DFT results

[MACE-MPA-0 (machine-learned potential)] SnRu2CaO6 (space group R32, rhombohedral): min. optical phonon freq. at Γ (imag. as negative) = -175.9 cm^-1
[GGA-PBE] Zn3MgO4 (space group I-42m, tetragonal), (100)-plane biaxial strain: -3%: min. optical phonon freq. at Γ (imag. as negative) = 136.3 cm^-1
[GGA-PBEsol] MoTiC2 (space group P4/mmm, tetragonal): min. optical phonon freq. at Γ (imag. as negative) = 237.5 cm^-1
[CHGNet 0.3.0 (machine-learned potential)] ZnS (space group P63/mmc, hexagonal), same cell size and shape as NiS: min. optical phonon freq. at Γ (imag. as negative) = 149.3 cm^-1
[GGA-PBE] Al5P3As2 (space group I-4m2, tetragonal): min. optical phonon freq. at Γ (imag. as negative) = 82.25 cm^-1, ε∞ (isotropic average) = 8.692, zero-frequency electronic refractive index (directional average) = 2.948
[PET-OMat-S (machine-learned potential)] TiBaO3 (space group Pm-3m, cubic), same cell size and shape as PbTiO3: min. optical phonon freq. at Γ (imag. as negative) = -160.4 cm^-1
[PET-OMat-S (machine-learned potential)] CuFeRh2F12 (space group P-1): min. optical phonon freq. at Γ (imag. as negative) = 99.52 cm^-1
[r²SCAN+D3(BJ)-ATM] LaZnKH6 (space group P3m1, trigonal), applied [0001]–[1-100] shear of +4.5%: min. optical phonon freq. at Γ (imag. as negative) = 108.9 cm^-1, ε∞ (isotropic average) = 5.957
[PET-OMat-S (machine-learned potential)] MoSiC2 (space group P3m1, trigonal), +2.4% biaxial strain parallel to (0001), zero out-of-plane strain: min. optical phonon freq. at Γ (imag. as negative) = 142.1 cm^-1
[MACE-MPA-0 (machine-learned potential)] CrMnBa2O6 (space group P4/mmm, tetragonal) (remark: not the ground state): min. optical phonon freq. at Γ (imag. as negative) = -194.5 cm^-1
[PET-OMat-S (machine-learned potential)] Fe4LaLu (space group F-43m, cubic): min. optical phonon freq. at Γ (imag. as negative) = 115.6 cm^-1
[GGA-PBE] cubic NaTaO3 (space group Pm-3m), -1.5% uniaxial strain along [001]: min. optical phonon freq. at Γ (imag. as negative) = -92.97 cm^-1
[PET-OMat-S (machine-learned potential)] WSSe, 2D form, +2% in-plane biaxial strain: min. optical phonon freq. at Γ (imag. as negative) = 194.3 cm^-1
[SevenNet-l3i5 (machine-learned potential)] AlGa4YN6 (space group Cm, monoclinic): min. optical phonon freq. at Γ (imag. as negative) = 131.0 cm^-1
[MACE-MPA-0 (machine-learned potential)] PbSi2N4 (space group I-42d): min. optical phonon freq. at Γ (imag. as negative) = 80.34 cm^-1
[MACE-MPA-0 (machine-learned potential)] GaInS3 (space group R-3, rhombohedral): min. optical phonon freq. at Γ (imag. as negative) = 60.42 cm^-1